Calculated properties

According to SevenNet-0 (machine-learned potential), HoLa₂O₄Cl (P4/mmm) has a c11 of 134.4 GPa, a c12 of 54.33 GPa, a c13 of 24.68 GPa, a c33 of 98.39 GPa and a c44 of -3.03 GPa. According to hybrid DFT (HSE06), BaNiSn2 (Cmcm) has a Θ_D (elastic) of 244.2 K. At the vdW-DF3-opt1 level, YGe (P6₃/mmc) (started as wurtzite) shows a mean atomic volume of 30.6 A^3/atom. According to HSE06+D3, Zr₂TiS₄Se₂ (P3m1) (+1% uniaxial strain along [11-20]) has a calculated energy gap of 0.75 eV. At the DFT (r2SCAN) level, Pb₃SeTe₂ (Cmmm) (at 6 GPa) shows a mean atomic volume of 27.1 A^3/atom. At the SevenNet-0 (machine-learned potential) level, MgBeZn₄Se₆ (P3m1) shows a compression modulus of 59 GPa. According to r2SCAN+rVV10+SOC, C₂H₄O₂SSe (Pc) (remark: doubtful) has a hole effective mass m_h* harmonically averaged over directions of 1.566 m_0. At the DFT-PBEsol level, Li₂Cu₂O₃ (I4₁/amd) (remark: doubtful) shows a density of states N(E) averaged over approximately E_F ± 0.4 eV of 0.438 states/eV per atom. According to hybrid DFT (HSE06), TaPd2In (P4/mmm) has a mean atomic volume of 17.3 A^3/atom. At the r2SCAN+rVV10 level, Ge6H18F2N2Pd (C2/m) shows a calculated energy gap of 2.62 eV. At the DFT (r2SCAN) level, HfZr₄Zn (P4/mmm) (-1.5% biaxial strain in the (100) plane) shows a unit-cell parameter c of 12.32 Å, a calculated density of 7.911 g/cm³, an average nearest-neighbor distance of 3.021 Å, a min. Zn–1NN distance of 2.890 Å, a longest Zn–X distance (X = first-shell neighbor) of 3.270 Å and a relative change in the (100) interplanar spacing of 1.525 %. According to DFT-PBEsol, In₄GaAsSb₄ (Imm2) (-1.6% biaxial strain in the (001) plane) (remark: doubtful) has an E_strained − E_unstrained of 3.484 meV/atom. At the HSE06+D3 level, WSeS (Imm2) shows an energy relative to the C2/m ordering with 65% unlike pairs of 0.327 meV/atom. According to HSE06+BSE, CaZn₂O₃ (Immm) (at 5 GPa) has a refractive index n at 589 nm with electron-hole interaction of 2.083. According to DFT-PBEsol, Nb₄MoIr₃ (I4/mmm) has a lowest optical phonon frequency at Γ (imaginary shown as negative) of -95.82 cm^-1. According to DFT-PBEsol, Gd2CN2O2 (P-3m1) (+1.6% biaxial strain in the (0001) plane) has a largest atomic spin magnetic moment of 6.781 Bohr magnetons, an E_strained − E_unstrained of 4.194 meV/atom and an average in-plane stress (σ_xx + σ_yy)/2 (tensile > 0) of 3.068 GPa.